compound, space group, theory, volume [Å³/atom]
TiAuGa2, P4/mmm, DFT-r2SCAN, 15.9
SrLa5Se6, C2/m, r2SCAN+rVV10, 28.3
CoTeO4, P21/c, r2SCAN+U, 11.2
La3Mg2In, P4/mmm, DFT-r2SCAN, 31.4